When the F_i-F_i complex in diamond-cubic germanium (at the measured lattice, charge 0, C2h symmetry, atom: one of the defect's two F, with 2 Ge and 1 F as neighbours) is calculated with r²SCAN (remark: the cell may be too small), the single-atom (Einstein) wavenumber (stiffest axis, with all other atoms held) is 337 cm-1, the single-atom (Einstein) wavenumber (middle axis, with all other atoms held) is 331 cm-1 and the single-atom (Einstein) wavenumber (softest axis, with all other atoms held) is 121 cm-1.